{"formula": "AcAs", "sg": "Fm-3m", "case": "temperature: 300, bands: hse06, carriers: electrons, doping: 19", "xc": "phonons at Γ and the response to a field (r²SCAN+rVV10)", "zero-frequency dielectric constant ε(0) given to AMSET": 39.7, "effective polar phonon energy [meV]": 22}
{"formula": "tetragonal Cu₂CdSiSe₄", "sg": "I-42m, No. 121", "xc": "HISS", "calculated bandgap energy E_g from HISS [eV]": 1.97, "calculated HISS minimum direct gap minus fundamental gap [eV]": 0.00}
{"formula": "tetragonal Cu₂ZnO₂", "sg": "P4₁2₁2, No. 92", "xc": "HSEsol", "average volume per atom [Å³/atom]": 11.8}
{"formula": "orthorhombic WSi₂", "sg": "Fddd, No. 70", "xc": "Boltzmann transport with scattering in proportion to the density of states (r²SCAN's bands fitted to HSE06's, with spin-orbit coupling)", "thermopower of the undoped material at 600 K with DOS-proportional scattering [μV/K]": 13, "S (n-type, 10²⁰ cm⁻³, 600 K, τ ∝ 1/DOS) [μV/K]": -3, "Seebeck coefficient at 600 K and a hole concentration of 10²⁰ cm⁻³ (scattering rate proportional to the DOS) [μV/K]": 22}
{"formula": "tetragonal Hf₄Ti₂RhIr₅Bi₂Sb₄", "sg": "P-4m2, No. 115", "xc": "r²SCAN with the gap of HSE06, with independent particles", "imaginary part of the film's refractive index at 365 nm": 2.29, "index of refraction of the film at 365 nm": 4.18}
{"formula": "orthorhombic Sr₂AgInAsPH₂", "sg": "Pmna, No. 53", "xc": "HSE06 hybrid DFT", "calculated band gap [eV]": 1.75}
{"formula": "trigonal MgBe₂V₂O₈", "sg": "P-3, No. 147", "case": "(01-11) surface", "xc": "r2SCAN meta-GGA", "VBM depth below vacuum [eV]": 7.88}
{"formula": "rhombohedral RbK₂Au₃P₂", "sg": "R-3m, No. 166", "xc": "HSE06 hybrid DFT", "calculated band gap [eV]": 1.66}
{"formula": "trigonal MgBr₂", "sg": "P-3m1, No. 164", "xc": "r²SCAN+rVV10", "E_f [eV/atom]": -1.71, "observed": "formation enthalpy = -524.3 kJ/mol (hexagonal, 298 K)"}
{"formula": "monoclinic TlPbCuGeO₄", "sg": "P2₁/c, No. 14", "case": "temperature: 300", "xc": "Boltzmann equation in the hybrid HSE06", "remark": "relaxed again to a volume 9% larger than its try's", "average lattice thermal conductivity at 300 K from the Boltzmann transport equation (HSE06) [W m-1 K-1]": 0.42, "min. principal κ_L (300 K, BTE, HSE06) [W m-1 K-1]": 0.26, "κ_ph anisotropy ratio (max/min, 300 K, HSE06-BTE)": 2.29, "mean fractional phonon linewidth ⟨Γ/ω⟩ at T = 300 K from HSE06 [%]": 6.2, "fraction of the lattice thermal conductivity due to wave-like tunneling at 300 K with the HSE06 hybrid functional [%]": 48}
{"formula": "tetragonal TaNi₂B₂", "sg": "I4/mmm, No. 139", "xc": "r2SCAN meta-GGA", "remark": "the magnetic order is undecided", "net magnetic moment μ [μB/atom]": 0.00}
{"formula": "BiMgAlS4", "sg": "P4/nnc", "xc": "r2SCAN meta-GGA", "E_f [eV/atom]": -0.92}